Computed values

With HSEsol, we obtain for a CuSn4(101) slab in P4/nbm (t_film = 4.3 Å) a theoretical band-gap energy of 0.0 eV. Calculations on the (100) surface of La2Ni2Ga in C2/c (13.6 Å film) with DFT-HSE06 yield a theoretical band-gap energy of 0.0 eV. Calculations on a LaRuSi2(010) slab in P21/m (t_film = 4.1 Å) with HISS+SOC yield a theoretical band-gap energy of 0.0 eV. Calculations on a KAsF6(11-20) slab in R-3m (t_film = 15.0 Å) with r2SCAN+D3(BJ)-ATM yield a theoretical band-gap energy of 6.5 eV. With HSE03, we obtain for a (001) surface slab of SrPd4Bi2 (~11 Å thick, indexed on the ordered crystal's axes) a theoretical band-gap energy of 0.0 eV. Calculations on a (100) film of AuIn8Bi2 (about 8 Å thick (on the ordered crystal's own axes), with Sn for the outermost In) with DFT-HSE06 yield a theoretical band-gap energy of 0.0 eV. Measurements on Si0.5Ge0.5 (alloy, amorphous) find an optical gap of 1.45 eV (film, hydrogenated a-Si,Ge:H, about 50 at.% Ge, glow discharge, Tauc plot). Calculations on an ordered Si0.5Ge0.5(001) slab in Fmmm (14.6 Å thick hydrogen-passivated film) with HSEsol yield a theoretical band-gap energy of 1.0 eV. With DFT-HSE06, we obtain for an ordered InP0.2As0.2Sb0.6(010) slab in Imm2 (t_film = 4.5 Å) a theoretical band-gap energy of 1.4 eV. Calculations on a RhAg2F8(100) slab in C2/m (t_film = 9.6 Å) with DFT-r2SCAN yield a theoretical band-gap energy of 0.0 eV. With HSEsol, we obtain for CoCrAs2 in Pmn21 a theoretical band-gap energy of 0.0 eV. Calculations on Mo3Zn2N in P4132 with DFT-HSE06 yield a theoretical band-gap energy of 0.0 eV. With DFT-HSE06, we obtain for a (110) surface slab of Cu4Al (≈12-Å-thick layer, film plane {210} in the underlying cubic frame, outermost Cu exchanged for Ir) a theoretical band-gap energy of 0.0 eV. With LAK, we obtain for Sc2ZrAlC in P4/mmm a theoretical band-gap energy of 0.0 eV. Calculations on a Ge2Si(100) slab in Cmc21 (11.8 Å thick hydrogen-passivated film) with DFT-HSE06 yield a theoretical band-gap energy of 1.6 eV. Calculations on YScAl2 in P4/mmm with HSE03 yield a theoretical band-gap energy of 0.0 eV. Calculations on ThIr2Ge2 in P4/nmm with DFT-HSE06 yield a theoretical band-gap energy of 0.0 eV. With HISS, we obtain for an isolated sheet of InAlS3 in Cmc21 (thickness of 2 layers) a theoretical band-gap energy of 3.8 eV. Calculations on a MnFe3Co3(11-20) slab in R3m (t_film = 3.7 Å) with DFT-PBEsol (remark: doubtful) yield a theoretical band-gap energy of 0.0 eV. With DFT-HSE06, we obtain for a (10-10) surface slab of Ca2MgIn6 (~11 Å thick, indexed on the ordered crystal's axes, outermost In replaced by Ga) a theoretical band-gap energy of 0.0 eV. Calculations on a Cs5H4Br(010) slab in C2/m (t_film = 9.1 Å) with HSEsol yield a theoretical band-gap energy of 3.1 eV. With DFT-PBEsol, we obtain for ZrAuZn2 in F-43m a theoretical band-gap energy of 0.0 eV. With DFT-HSE06, we obtain for a MgPd4Sn2(0001) slab in R-3m (t_film = 7.2 Å) a theoretical band-gap energy of 0.0 eV. Calculations on InAl2P2Sb in P3m1 with r2SCAN+SOC yield a theoretical band-gap energy of 0.0 eV. With DD-r2SCANH+SOC, we obtain for ordered Mg0.5Zn1.5GaPN4 in P1 a theoretical band-gap energy of 4.4 eV. Calculations on YSc2Ti3Pt3 in Amm2 with r2SCAN+D3(BJ) yield a theoretical band-gap energy of 0.0 eV. Calculations on Rb2KRhCl6 in P-3m1 with DFT-HSE06 yield a theoretical band-gap energy of 3.6 eV. With DFT-PBEsol, we obtain for a La2Fe2O3S2(100) slab in I4/mmm (t_film = 7.9 Å) a theoretical band-gap energy of 0.0 eV. With evGW0@r2SCAN, we obtain for ordered Pb2Sn0.5Ge0.5Br6 in C2/m a theoretical band-gap energy of 3.2 eV. With DFT-HSE06, we obtain for a Mg2LaPd2(100) slab in I4/mmm (t_film = 8.2 Å) a theoretical band-gap energy of 0.0 eV. With DFT-HSE06, we obtain for a Ru3PtNi2(100) slab in Pmma (t_film = 3.7 Å) a theoretical band-gap energy of 0.0 eV. With r2SCAN+D3(BJ), we obtain for a CaAg2SiSe4(100) slab in I222 (t_film = 10.6 Å) (remark: doubtful: the cells may differ in a second way, such as a distortion that only some of them made, so their differences needn't come from the stated change) a theoretical band-gap energy of 1.1 eV. With DFT-HSE06, we obtain for Y2Co2Sn in P2/m a theoretical band-gap energy of 0.0 eV.